Computed values

- Li2Ga2Se3S in C2: SevenNet-l3i5+D3(BJ) (machine-learned potential) shear sound speed (polycrystalline) 2.019 km/s, elastic Debye temperature θD 240.8 K